Formula & Case & Method & Remark & Density of atomic contacts across the interface between film-side Ga and electrode-side Cu [per nm²] & Minimum distance between Ga in the film and Cu in the electrode [Å] & Mean interfacial bond length between film Ga and electrode Cu [Å] & Density of atomic contacts across the interface between film-side Sc and electrode-side Cu [per nm²] & Minimum distance between Sc in the film and Cu in the electrode [Å] & Mean interfacial bond length between film Sc and electrode Cu [Å] \\
\hline
a shorted capacitor of wurtzite Ga0.67Sc0.33N (0001) between Cu(111) electrodes & 8 cation planes thick, ordered alloy with zigzag chains of the rarer cation, fcc Cu strained to fit the film, abrupt single-domain model, at the interface that the polarization points toward & r2SCAN+rVV10 & not checked against measurements & 16.4 & 2.47 & 2.68 & 16.4 & 2.67 & 3.14 \\